Simulation summary

r²SCAN run on PtCa2O4 in #65 finished: formation energy = -2.23 eV per atom
GGA-PBEsol run on Na3P in #191 finished: formation energy = -0.26 eV per atom [expt.: Na3P (Na3As type, P63/mmc): formation enthalpy = -32 kcal/mol]
r2SCAN+rVV10 run on ordered Si2.5Ge1.5C in #8 finished: formation energy = 0.15 eV per atom
r²SCAN run on InGaAl2N4 in Amm2 finished: formation energy = -0.96 eV per atom
DFT-LDA run on TiTe2S in P21/m (remark: doubtful: it includes the strain energy of another functional's geometry) finished: formation energy = -0.74 eV per atom
rVV10 run on ReHf2S3Te3 in #156 finished: formation energy = -0.77 eV per atom
optB88-vdW run on ZrSn2S6 in R-3 (remark: doubtful: it includes the strain energy of another functional's geometry) finished: formation energy = -0.87 eV per atom
N12 run on MgZn5Se6 in Pmm2 finished: formation energy = -0.71 eV per atom